Simulation summary

O-deficient, Er-doped monoclinic HfO₂ (P21/c), 18.8% of cation sites holding Er and 4.69% of O sites empty for charge neutrality, relaxed lattice parameters and positions (zero stress), one Hf₂₆Er₆O₆₁ SQS, no configurational averaging by DFT (LDA) (remark: not checked against measurements) → mean optical permittivity 4.78
Si (001) (2×1 phase, H-capped elsewhere), band of the umbrella of SiH3 bonded to Ge (2 modes per cell) at the reacting site after the step Si2H6(g) → SiH3* + SiH3* (at neighbouring atoms of two dimers in one row (bare Ge and bare Ge)), supercell cross-section 2.4 nm² by r2SCAN+rVV10 (remark: not checked against measurements; this method's intensities are noisy on Si and Ge, and weak ones by twofold or more; the product may have lower forms) → infrared intensity (per cell, field normal to the surface) 220 km/mol
Pt5Bi8I3 in C2/m, r2SCAN structure, axes b < c < a by r2SCAN + Boltzmann transport with a constant mean free path (remark: not checked against measurements; without dispersion, so weakly bound layers or chains may lie too far apart) → transverse orbital magnetoresistance Δρ/ρ (averaged over three axes, with field times mean free path at 100 T nm) 2.2 %, transverse orbital magnetoresistance Δρ/ρ (averaged over three axes, with field times mean free path at 1000 T nm) 75 %, longitudinal orbital magnetoresistance Δρ/ρ (averaged over three axes, with field times mean free path at 100 T nm) 1.3 %, longitudinal orbital magnetoresistance Δρ/ρ (averaged over three axes, with field times mean free path at 1000 T nm) 30 %
organosilicate glass (SiCOH) with CH2 as a quarter of its bridges (modelled as Si32C16O48H32), reaction Si-C + HF → Si-F + H-C of one molecule with one Si-C bond, mean over 3 typical bonds by rev-vdW-DF2 on r2SCAN+rVV10 geometries (remark: the same calculation in r2SCAN+rVV10 missed its lab check on reaction energies; the glass is a bond-switching model) → reaction energy (from the free gas and the empty glass, negative if favourable) -0.62 eV
Bi-doped antipolar orthorhombic Pbca Hf₀.₅Zr₀.₅O₂ with 18.8% Bi on the cation sites and 4.69% charge-compensating O vacancies on the O sites, relaxed lattice parameters and positions (zero stress), one Hf₁₃Zr₁₃Bi₆O₆₁ SQS, no configurational averaging by DFT (LDA) (remark: not checked against measurements) → shortest edge of the pseudocubic cell 5.017 Å, middle edge of the pseudocubic cell 5.106 Å, longest edge of the pseudocubic cell 5.272 Å
single Ru atom adsorbed at a close-packed step of Rh(100) by r2SCAN+rVV10 (remark: the program warned about an electronic state; functionals disagree on its spin; the slab's magnetism may be an artefact) → energy at the step's foot relative to the terrace -0.359 eV
the reaction CH2CCHCH* → CH2CCHC* + H* on Si-terminated PtSi(011) (axes b < a < c) by optB88-vdW//rev-vdW-DF2 (remark: the same calculation in rev-vdW-DF2 missed its lab check) → activation barrier from the adsorbed reactant 2.39 eV
Ga-Zn-O in the amorphous phase (Ga:Zn at. ratio 5:1), Ga atom (bonded to 5 O; 3.82 Å from the defect) at interstitial H (charge -1; as a hydroxyl; nearest metals Ga at 2.4 Å, Ga at 2.4 Å, Zn at 2.9 Å, Ga at 2.9 Å and Ga at 3.3 Å) by DFT-r2SCAN (remark: such values missed their lab check; a learned potential made the glass; metals trap two of the electrons, and in HSE06 such forms are almost never as stable as charge +1) → quadrupole coupling C_Q of ⁷¹Ga 10.3 MHz, field-gradient asymmetry η 0.18
second transition state in the aqueous cleavage of the Si-Cl bond of Si(OSiH3)3-Cl (a cluster model of SiO2 with leftover Cl) by acid hydrolysis with H3O⁺, 3 further explicit waters, etchant at 1 mol/L, associative path; at this point: Si-Cl breaks and H transfer by ωB97M-V/SMD//B3LYP-D4 → Si-Cl Wiberg bond order (bond to the leaving group) 0.31, intrinsic atomic orbital charge on the central Si 1.85 e, intrinsic atomic orbital charge on the leaving Cl -0.60 e
WI adspecies on the Si termination of tetragonal WSi₂(112) by rev-vdW-DF2 → net Bader charge on the adsorbate -0.06 e, work function change on adsorption (one adsorbate per 1.24 nm²) 0.09 eV, highest harmonic wavenumber of the adsorbate 214 cm-1
α-quartz SiO2 in P3221, C on Si's site next to F on O's site, charge +1, C1 symmetry, local vibrational mode: the 3rd highest of 4, mostly of atoms other than the defect's C and F by DFT-r2SCAN (remark: may lie within the host's longitudinal optical band) → share of the mode's kinetic energy (on an O 1.28 Å from the defect's C, the higher in share of 2 such) 0.30, share of the mode's kinetic energy (on an O 1.28 Å from the defect's C, the lower in share of 2 such) 0.30, share of the mode's kinetic energy (on an O 1.27 Å from the defect's C) 0.29
α-alumina, Ag replacing Al (Ag_Al) by DFT-HSE06 (remark: less sure for a partly filled d or f shell; the host's gap may be too narrow) → transition level above valence band (-1/-2) 3.71 eV, transition level below conduction band (-1/-2) 4.40 eV
gas-phase dissociative ionization e⁻ + ZrCl3(StBu) → ZrCl3 + StBu⁺ (rearranged) + 2 e⁻ by ωB97M-V//ωB97X-D3(BJ) (remark: not checked against measurements) → thermochemical threshold energy at 0 K 9.89 eV
zinc oxide, Rh replacing Zn (Rh_Zn), spin-polarized, total moment 1 μB at charge state +2 and 2 μB at charge state +1 by HISS → mass-weighted displacement ΔQ between the charge states (+2/+1) 2.41 amu^½ Å, largest displacement of an atom between the charge states (+2/+1) 0.24 Å
cyclo[CH₂CH₂CH₂CH₂CH₂]* on Co(0001) by optB88-vdW//rev-vdW-DF2 (remark: the same calculation in rev-vdW-DF2 missed its lab check on binding energies) → harmonic free energy of adsorption at 10 Pa (200 °C) 0.52 eV, harmonic free energy of adsorption at 10 Pa (300 °C) 0.75 eV, harmonic free energy of adsorption at 10 Pa (400 °C) 0.98 eV
polar orthorhombic ZrO₂ (space group 29) with cation-site Mn at 6.25% and compensating O vacancies on 3.12% of the O sublattice, fully relaxed at zero stress, one Zr₃₀Mn₂O₆₂ special quasirandom structure, uniform switching path that exchanges the polar and spacer layers by r2SCAN+rVV10 → volume per cation site (at the transition state) 34.04 Å³, calculated band gap (at the transition state) 2.27 eV
free pair of neutral boron and antimony atoms, lowest-energy state found, with respect to the isolated atoms by scalar-relativistic PBE0 (remark: not checked against measurements) → interaction energy (0.9 Å apart) 73.96 eV, interaction energy (1 Å apart) 47.75 eV, interaction energy (1.1 Å apart) 30.92 eV, interaction energy (1.2 Å apart) 19.61 eV, interaction energy (1.3 Å apart) 11.84 eV, interaction energy (1.4 Å apart) 6.514 eV
low-density a-InGaZnO₄ model with ρ = 5.24 g·cm⁻³, O atom (neighbours Zn at 1.89 Å (which has 3 O), In at 2.11 Å (5 O), In at 2.17 Å (5 O); 2.7 Å from the defect) at an O vacancy (charge 0; the missing O was bonded to 2 Ga and 1 Zn; nearest metals Ga at 1.4 Å, Ga at 1.6 Å, Zn at 2.2 Å, Ga at 3.3 Å and In at 3.3 Å) by HSE06 ΔSCF on r2SCAN geometries (remark: not checked against measurements; a learned potential made the glass) → core-level O 1s binding-energy shift (relative to its element's mean in the defect-free film) -0.22 eV
gas-phase reaction MoOCl4 + HOSiH2OSiH2OH → Mo(OSiH2OSiH2OH)(OH)Cl4, second reactant: a molecular model of a pair of neighbouring silanols; surface modeled: silica by ωB97X-D3(BJ) → reaction entropy at 298 K and 1 bar -204.7 J/(mol K), zero-point contribution to the reaction enthalpy 5.4 kJ/mol
In-Zn-O in the amorphous phase (In:Zn at. ratio 1:3), In atom (bonded to 6 O; 2.81 Å from the defect) at an O vacancy holding two H (charge +2; as one H on metal and a hydroxyl; the missing O was bonded to 2 In and 2 Zn; nearest metals Zn at 1.8 Å, Zn at 2.3 Å, In at 2.5 Å, In at 2.6 Å and Zn at 2.8 Å) by LAK on r2SCAN geometries (remark: such values missed their lab check, which had only other elements; a learned potential made the glass) → quadrupole coupling C_Q of ¹¹⁵In -198 MHz
In-Ga-O in the amorphous phase (In:Ga at. ratio 1:1), In atom (bonded to 4 O; 3.78 Å from the defect) at an O vacancy (charge 0; the missing O was bonded to 1 In and 2 Ga; nearest metals Ga at 1.6 Å, In at 2.2 Å, Ga at 3.1 Å, Ga at 3.7 Å and In at 3.8 Å) by LAK on r2SCAN geometries (remark: such values missed their lab check, which had only other elements; a learned potential made the glass) → quadrupole coupling C_Q of ¹¹⁵In -158 MHz
the reaction SiCl(CH3)2* → Si(CH3)2* + Cl* on W(110) by harmonic transition-state theory on optB88-vdW//rev-vdW-DF2 (remark: the same calculation in rev-vdW-DF2 missed its lab check on barriers) → log10 of the forward rate constant in s⁻¹ (200 °C) 12.1, log10 of the forward rate constant in s⁻¹ (300 °C) 12.2, log10 of the forward rate constant in s⁻¹ (400 °C) 12.3, log10 of the backward rate constant in s⁻¹ (300 °C, per site at unit coverages) 6.4
tetragonal ZrO₂:Ti (P42/nmc, Ti at 6.25% of cations), εxx = εyy = +1% referred to the polar phase's (111) plane, this phase's own lowest-energy orientation, one SQS realization, Zr₃₀Ti₂O₆₄ by DFT-PBEsol (remark: not checked against measurements) → shortest edge of the pseudocubic cell 5.058 Å, middle edge of the pseudocubic cell 5.073 Å, longest edge of the pseudocubic cell 5.210 Å
gas-phase dissociation RuCpEt(CO)⁺ → RuCpEt + CO⁺ by ωB97M-V//ωB97X-D3(BJ) (remark: not checked against measurements) → dissociation energy at 0 K 9.23 eV